Task: estimate the r2SCAN result for interstitial N next to interstitial O in 4H-SiC [P63mc] (4H polytype, charge +1, Cs symmetry, atom: the defect's O, with 1 C and 2 Si as neighbours).
Answer: single-atom spring constant k_max along the stiffest direction with all other atoms clamped 53.9 eV/Å², middle eigenvalue of the on-site force-constant matrix with all other atoms held fixed 26.4 eV/Å² and self-force constant along the softest principal axis with the rest of the lattice frozen 5.24 eV/Å²

Task: estimate the ωB97X-D3(BJ) result for gaseous PHF2⁺ (doublet, cation of: difluorophosphine).
Answer: R_P–H 1.422 Å, center-to-ligand P-F separation 1.511 Å, fluorine–phosphorus–fluorine angle 109 degrees and angle F-P-H 108 degrees

Task: estimate the r2SCAN on r2SCAN+rVV10 geometries result for an Ir atom (bonded to 9 C) of gaseous (1,5-cyclooctadiene)(ethylcyclopentadienyl)iridium (Ir(EtCp)(cod)) (gas phase, single molecule).
Answer: atoms-in-molecules (AIM) charge on Ir in the ground state 0.53 e and Ir Bader charge (core-hole state, incl. hole charge) 0.42 e

Task: estimate the harmonic transition-state theory on rev-vdW-DF2 result for the reaction HI* + O* → OH* + I* on Ru/Si-terminated CsCl-type RuSi(110) (remark: this method missed its lab check on barriers; no saddle was found on the path).
Answer: common logarithm of the rate constant of the forward reaction in s⁻¹ per site, at 200 °C and unit coverages 13.0, common logarithm of the rate constant of the forward reaction in s⁻¹ per site, at 300 °C and unit coverages 13.1, common logarithm of the rate constant of the forward reaction in s⁻¹ per site, at 400 °C and unit coverages 13.1 and 300 °C reverse rate constant per site at unit coverages, log10(k/s⁻¹) 3.1

Task: estimate the HSE06 on r2SCAN geometries result for an In atom (neighbours O at 2.07, 2.08, 2.10, 2.14 and 2.26 Å; nearest metal Zn at 2.96 Å; 5.43 Å from the defect) at an O vacancy holding one H (charge 0; as H on metal; the missing O was bonded to 1 In and 3 Zn; nearest metals Zn at 1.7 Å, Zn at 1.9 Å, Zn at 2.6 Å, In at 2.7 Å and Ga at 3.2 Å) in InGaZnO₄ in the amorphous state (remark: a learned potential made the glass; this form is never the stable one in HSE06).
Answer: integrated s spin density within the atom's PAW sphere 0.004 electrons, atomic p spin population (PAW sphere) 0.001 electrons and d-orbital spin population in the atom's PAW sphere 0.000 electrons

Q: What does RPBE//rev-vdW-DF2 give for the reaction Cu(acac)2* → Cu(CH3C(O)CHC(CH2)O)(acac)* + H* on Al-terminated θ-CuAl2(001) precovered with 5.5 C2H5 per nm² (1.83 nm² cell, acac: acetylacetonate) (remark: the surface itself rearranges; the layer rearranges into a higher form than its reference, and a lower one may exist; it binds differently on the clean surface)?
A: The change in apparent activation energy relative to the clean surface, both measured from the gas phase is 6.34 eV.

Task: estimate the LAK on r2SCAN geometries result for an O atom (bonded to 2 Ga and 1 Zn; 2.72 Å from the defect) at an O vacancy (charge +2; the missing O was bonded to 1 Ga and 2 Zn; nearest metals Ga at 1.9 Å, Zn at 2.9 Å, Ga at 2.9 Å, Zn at 3.0 Å and Zn at 3.1 Å) in amorphous Ga-Zn-O with Ga:Zn = 2:1 (remark: such values missed their lab check; a learned potential made the glass).
Answer: ¹⁷O NMR quadrupolar coupling parameter C_Q 5.11 MHz

Task: estimate the HSE06 + Boltzmann transport with a constant mean free path result for Ni₂CaSi₂ [I4/mmm] (geometry optimized at the r²SCAN level) (remark: the same calculation in r2SCAN missed its lab check).
Answer: weak-field ordinary Hall coefficient at 295 K with the magnetic field along the a axis 0.148 ×10⁻¹⁰ m³/C, RH (ordinary, B → 0, B ∥ c, T = 295 K, negative if electron-like) 1.05 ×10⁻¹⁰ m³/C and 295 K ordinary Hall coeff. (low field, avg. over directions, − for electrons, + for holes) 0.449 ×10⁻¹⁰ m³/C

Task: estimate the HSE06 result for V_O near the m-HfO₂(001)/a-SiO₂ interface (distance to interface 2 = 6.2 Å, in a-SiO₂, Si coordination number 2) (remark: one site in one model; a metastable level; includes a wider rearrangement of the stack; not converged with the cell's size; this method missed its lab check).
Answer: E(+2/+1) − Ev, m-HfO₂ 3.25 eV, (+2/+1) charge transition level below the CBM of monoclinic HfO₂ 2.43 eV, Fermi level above the amorphous SiO₂ VBM at which charge states +2 and +1 have equal formation energy 3.85 eV and EC − Et (+2/+1, a-SiO₂) 3.62 eV

Q: What does binary-encounter-Bethe (BEB) theory on Hartree-Fock orbitals with an ωB97M-V threshold give for gaseous In(acac) (name: (acetylacetonato)indium) (remark: not checked against measurements)?
A: The total cross section for ionization by electron impact at 70 eV is 17.5 Å², the total cross section for ionization by electron impact at 100 eV is 17.4 Å², the total cross section for ionization by electron impact at 200 eV is 14.4 Å², the total cross section for ionization by electron impact at 500 eV is 8.79 Å² and the total cross section for ionization by electron impact at 1000 eV is 5.43 Å².

Task: estimate the CCSD(T)//ωB97X-D3(BJ) result for the gas-phase dissociative electron attachment e⁻ + SbH2(SMe) → SbH(SMe)⁻ + H (remark: not checked against measurements).
Answer: thermochemical onset at 0 K 1.13 eV

Q: What does TASK on r2SCAN geometries give for the 4H polytype of SiC (P6₃mc) with bismuth substituted for 2.78% of its carbon atoms (1.3×10²¹ dopants per cm³) (r2SCAN cell dimensions of the dopant-free crystal, periodic neutral dopants, h site 4-fold coordinated by Si, local point group 3m, spin-orbit effects excluded) (remark: not checked against measurements; another form is close in energy, and other methods may prefer it; the valence band edge is ill-defined)?
A: The calculated mean energy of the lowest minority-spin impurity band in the gap (above the valence band edge) is 0.30 eV, the calculated bottom of the lowest minority-spin impurity band in the gap (above the valence band edge) is 0.04 eV, the calculated top of the lowest minority-spin impurity band in the gap (above the valence band edge) is 1.02 eV, the occupancy of the lowest minority-spin impurity band in the band gap is 100 %, the share on Bi of the lowest minority-spin impurity band in the gap is 29 % and the share of the lowest minority-spin intragap impurity band carried by the host atoms adjacent to the Bi dopant is 14 %.

Q: What does PBE0-D3(BJ)//ωB97X-D3(BJ) give for the gas-phase dissociative electron attachment e⁻ + SiHMe3 → SiMe3 + H⁻ (remark: not checked against measurements)?
A: The thermochemical onset at 0 K is 3.21 eV.

Task: estimate the harmonic transition-state theory on optB88-vdW//rev-vdW-DF2 result for the reaction AlH2* → AlH* + H* on Al-terminated γ-TiAl(110) (remark: the same calculation in rev-vdW-DF2 missed its lab check on barriers; no saddle was found on the path).
Answer: log10(kf/s⁻¹) at 200 °C 13.0, log10(kf/s⁻¹) at 300 °C 13.1, log10(kf/s⁻¹) at 400 °C 13.1 and 300 °C reverse rate constant per site at unit coverages, log10(k/s⁻¹) 8.3

Task: estimate the PW6B95-D3(BJ)//ωB97X-D3(BJ) result for the encounter complex for gas-phase conversion of NbCl₅ and AlH(CH₃)₂ into NbHCl₄ and Al(CH₃)₂Cl by ligand exchange (singlet state) (remark: not checked against measurements).
Answer: H(298 K) − ΣH(free reactants, 298 K) -80.5 kJ mol⁻¹

Q: What does transition-state theory on rev-vdW-DF2//r2SCAN+rVV10 give for the reaction O-H* + Hf(NMe2)4 → O-Hf(NMe2)3* + HNMe2 (Hf(NMe2)4 = tetrakis(dimethylamido)hafnium) at a full inhibitor layer of tris(dimethylamino)(methyl)silane (bound by SiMe(NMe2)3 + H* → SiC5H15N2* + C2H7N; 1.4 per nm²) on amorphous SiO₂ film surface with an areal OH density of 4.1/nm² (1.45 nm² periodic slab, gas held at 10 Pa) (remark: not checked against measurements; one patch of a glass that a learned potential made; the slab has a lower form; with estimated vibrations)?
A: The Arrhenius activation energy of the reaction from the adsorbed state at 250 °C is 0.66 eV, the log10(k/s⁻¹) from the adsorbed state at 250 °C is 3.2, the log10 of the reverse rate constant in s⁻¹ at 250 °C is 6.6 and the log10 of the reactive sticking probability at 250 °C is -9.1.

Task: estimate the RPBE//rev-vdW-DF2 result for AlH₂I(ads) on Al₃Ti(110) with Al termination (remark: the same calculation in rev-vdW-DF2 missed its lab check on binding energies).
Answer: harmonic free energy of adsorption at 10 Pa and 200 °C -0.15 eV, harmonic free energy of adsorption at 10 Pa and 300 °C 0.12 eV and harmonic free energy of adsorption at 10 Pa and 400 °C 0.39 eV

Task: estimate the r2SCAN with HSE06 band edges result for a substitutional Ti impurity at the Si site (Ti_Si) in sinoite (disilicon dinitride oxide) (at the chemical-potential limit giving the lowest formation energy, Δμ(Ti) = -2.87 eV, Δμ(Si) = -1.69 eV (elemental references)) (remark: not checked against measurements).
Answer: E_form at the VBM (q = 0) 1.30 eV, E_form at the VBM (q = -1) 5.96 eV, E_form at the VBM (q = -2) 12.18 eV and defect formation energy with EF halfway between the VBM and CBM 1.30 eV

Task: estimate the ωB97M-V//ωB97X-D3(BJ) result for the gas-phase ion-pair formation e⁻ + VCp2 → VCp⁺ + Cp⁻ + e⁻ (remark: not checked against measurements).
Answer: thermochemical onset at 0 K 8.88 eV

Task: estimate the HSE06 result for low-temperature Sn₂Ni₃ (r2SCAN-optimized geometry with lattice parameters b < a < c).
Answer: average carrier speed at the Fermi level 5.68 ×10⁵ m/s

Task: estimate the rev-vdW-DF2 result for the conversion of adsorbed Mo(NH₃)Br₃ to adsorbed Mo(HBr)(NH₂)Br₂ on Mo/N-terminated β-Mo₂N(001) (remark: this method missed its lab check; the barrier may be far too high, as the path may not begin at the reactant's lowest pose; only an estimate, as no saddle converged).
Answer: intrinsic activation energy of the surface step, from the adsorbed reactant 1.48 eV

Task: estimate the a collision-limit estimate on CCSD(T)//PBE0-D3(BJ) result for the gas-phase reaction InH2Br → InHBr + H (remark: not checked against measurements).
Answer: upper limit of log10 k∞ (k∞ in s⁻¹) at 200 °C -15.0, upper limit of log10 k∞ (k∞ in s⁻¹) at 300 °C -9.5 and upper limit of log10 k∞ (k∞ in s⁻¹) at 400 °C -5.6

Q: What does TASK give for a-Al₂O₃/a-SiO₂ interface with a nearby oxygen vacancy (distance to interface 2 = 4.5 Å, in a-SiO₂, Si coordination number 2) (remark: one site in one model; a metastable level in HSE06; the same calculation in HSE06 missed its lab check)?
A: The Fermi level above the amorphous Al₂O₃ VBM at which charge states +1 and 0 have equal formation energy is 2.50 eV.

Q: What does harmonic transition-state theory on optB88-vdW//rev-vdW-DF2 give for the reaction Ru(tmm)(CO)3* → Ru(CO)3* + tmm* on Ru(0001) precovered with 3.8 NH per nm² (1.59 nm² cell, tmm: trimethylenemethane) (remark: the same calculation in rev-vdW-DF2 missed its lab check on clean surfaces' barriers; the barrier may be too high, as the path starts above the reactants' lowest state; DFT didn't follow the whole path; may be too fast, as any rise to the separated fragments isn't counted)?
A: The log₁₀ of the reaction probability per gas-surface collision at 300 °C, without blocking by the layer is 0.0.